DFT results

Crystal	Method	Share of the lattice thermal conductivity that is tunnelling between modes at 300 K by the Boltzmann equation in HSE06 [%]	Mean width of the phonons, as a share of their frequency, in HSE06 at 300 K [%]
güggenite (Cu₂MgO₃)	Boltzmann equation in the hybrid HSE06	2.08	1.7